Computed values

Task: estimate the r²SCAN result for the nitrogen-on-oxygen substitutional defect in In₂O₃ (amorphous) (charge +1, as N bonded to an O, with O bonded to In at 2.10 Å, In at 2.41 Å, and N bonded to In at 2.15 Å, In at 2.16 Å, In at 2.26 Å) (remark: a learned potential made the glass).
Answer: oxygen–nitrogen bond length 1.557 Å, harmonic wavenumber of the highest localised defect vibration (host immobilised) 694 cm⁻¹, AIM charge q(O) of that atom -0.87 e and AIM charge q(N) of that atom -0.87 e

Q: What does r²SCAN give for a substitutional nitrogen impurity (N_O) in amorphous In-Ga-Zn-O of composition In:Ga:Zn = 5:1:3 (charge +1, as N bonded to an O, with O bonded to Ga at 1.82 Å, In at 2.20 Å, and N bonded to Zn at 1.96 Å, In at 2.19 Å, In at 2.19 Å) (remark: a learned potential made the glass)?
A: The oxygen–nitrogen bond length is 1.475 Å, the harmonic wavenumber of the highest localised defect vibration (host immobilised) is 924 cm⁻¹, the AIM charge q(O) of that atom is -0.94 e and the AIM charge q(N) of that atom is -0.81 e.

Task: estimate the r²SCAN result for N on O's site in amorphous In-Zn oxide (In:Zn = 5:1) (charge +1, as N bonded to an O, with O bonded to Zn at 1.90 Å, In at 2.31 Å, and N bonded to In at 2.19 Å, In at 2.23 Å, In at 2.24 Å) (remark: a learned potential made the glass; the holes would rather be in the valence band).
Answer: oxygen–nitrogen bond length 1.485 Å, harmonic wavenumber of the highest localised defect vibration (host immobilised) 787 cm⁻¹, AIM charge q(O) of that atom -0.89 e and AIM charge q(N) of that atom -0.80 e

Q: What does r²SCAN give for O-site N in amorphous In-Zn mixed oxide ([In]:[Zn] = 1:5) (charge +1, as N bonded to an O, with O bonded to Zn at 2.06 Å, Zn at 2.08 Å, In at 2.45 Å, and N bonded to Zn at 1.97 Å, Zn at 1.98 Å, Zn at 2.06 Å, In at 2.27 Å) (remark: a learned potential made the glass; the holes would rather be in the valence band)?
A: The oxygen–nitrogen bond length is 1.561 Å, the harmonic wavenumber of the highest localised defect vibration (host immobilised) is 716 cm⁻¹, the AIM charge q(O) of that atom is -0.87 e and the AIM charge q(N) of that atom is -0.94 e.

Task: estimate the r²SCAN result for a substitutional nitrogen impurity (N_O) in amorphous In-Ga-Zn-O of composition In:Ga:Zn = 4:2:3 (charge +1, as N bonded to an O, with O bonded to Ga at 1.86 Å, Zn at 2.26 Å, and N bonded to Zn at 1.92 Å, Ga at 1.93 Å, In at 2.29 Å) (remark: a learned potential made the glass).
Answer: oxygen–nitrogen bond length 1.492 Å, harmonic wavenumber of the highest localised defect vibration (host immobilised) 844 cm⁻¹, AIM charge q(O) of that atom -0.88 e and AIM charge q(N) of that atom -0.89 e

Q: What does r²SCAN give for nitrogen incorporated in place of oxygen in an amorphous InGaZnO₄ network quenched at 3 kelvin per picosecond (charge +1, as N bonded to an O, with O bonded to In at 2.12 Å, In at 2.30 Å, and N bonded to Ga at 1.99 Å, Zn at 2.02 Å, In at 2.12 Å) (remark: a learned potential made the glass)?
A: The oxygen–nitrogen bond length is 1.545 Å, the harmonic wavenumber of the highest localised defect vibration (host immobilised) is 760 cm⁻¹, the AIM charge q(O) of that atom is -0.89 e and the AIM charge q(N) of that atom is -0.91 e.

Task: estimate the r²SCAN result for a substitutional nitrogen impurity (N_O) in amorphous In-Ga-Zn-O of composition In:Ga:Zn = 2:1:3 (charge +1, as N bonded to an O, with O bonded to Zn at 1.92 Å, In at 2.36 Å, and N bonded to Zn at 2.05 Å, In at 2.10 Å, In at 2.17 Å) (remark: a learned potential made the glass).
Answer: oxygen–nitrogen bond length 1.517 Å, harmonic wavenumber of the highest localised defect vibration (host immobilised) 767 cm⁻¹, AIM charge q(O) of that atom -0.89 e and AIM charge q(N) of that atom -0.90 e

Task: estimate the r²SCAN result for N on O's site in amorphous In-Ga-Zn oxide (In:Ga:Zn = 1:3:2) (charge +1, as N bonded to an O, with O bonded to Ga at 1.96 Å, In at 2.34 Å, and N bonded to Ga at 1.93 Å, In at 2.17 Å, In at 2.18 Å) (remark: a learned potential made the glass; the holes would rather be in the valence band).
Answer: oxygen–nitrogen bond length 1.591 Å, harmonic wavenumber of the highest localised defect vibration (host immobilised) 736 cm⁻¹, AIM charge q(O) of that atom -0.91 e and AIM charge q(N) of that atom -0.95 e